DFT results

compound  space group  case  functional  remark  result
CaMgC3  Pmn2_1  -  r²SCAN  -  average high-frequency dielectric constant 5.830; mean long-wavelength refractive index 2.415
Mn2AlSi2  P-3m1  -  r²SCAN  not the ground state  magnetization M 0.92 Bohr magnetons per atom
La2TeH4  R-3m  -  AM05  -  enthalpy of formation -0.86 eV per atom
CdHg2Te3  I-4m2  -  PET-MAD-S 1.6 (machine-learned potential)  -  enthalpy of formation -0.34 eV per atom
VRh2Ni  P4/mmm  on the lattice of TiRh2Ni  WC  -  DOS within ~0.2 eV of E_F 1.029 states/eV per atom; avg. Fermi velocity v_F 2.539 10⁵ m/s; maximum local spin moment 0.000 μ_B
Mn2CoIn  F-43m  -1.5% biaxial strain in the (111) plane  optPBE-vdW  not the ground state  DOS within ~0.2 eV of E_F 0.796 states/eV per atom; avg. Fermi velocity v_F 2.820 10⁵ m/s; DOS spin polarization near E_F -36.11 %; maximum local spin moment 3.382 μ_B; energy relative to the unstrained structure 4.539 meV per atom; mean biaxial stress (tension positive) -3.048 GPa
MgSnN2  I-42d  -  r²SCAN  -  lowest Γ-point phonon frequency excluding acoustic modes (imaginary reported as negative) 168.7 cm⁻¹
Cs3TaO2S2  Imm2  -  HSE06  -  calculated smallest direct gap 4.049 eV
CoPdAg2In  P3m1  -  HSE06  -  magnetization M 0.43 Bohr magnetons per atom
SbScO3  R3m  -  SOGGA11  -  m_e* 1.04 m0
Ca3Ru2Au  P4/mmm  -  GGA-PBEsol  -  DOS within ~0.2 eV of E_F 0.792 states/eV per atom; DOS spin polarization near E_F -14.35 %; VRH shear modulus G 19.49 GPa; isotropic Young's modulus in the Voigt–Reuss–Hill (VRH) scheme 51.30 GPa; elastic stiffness constant C11 54.94 GPa; elastic stiffness constant C12 43.80 GPa
Sr2Mg2SiGe  P4mm  -1.5% uniaxial strain along [110]  GGA-PBEsol  without LO-TO splitting  highest Γ-point phonon frequency 291 cm⁻¹